First-principles data

Si substituting for Hf at the (011) twin boundary in monoclinic HfO$_2$ (replacing Hf 0.4 Å from the boundary plane, charge state of 0, 1.13 nm² of boundary per solute) was studied in DFT (r2SCAN) (remark: not checked against measurements), where its solute binding energy relative to a substitutional site in bulk HfO$_2$, negative if bound equals -2.00 eV.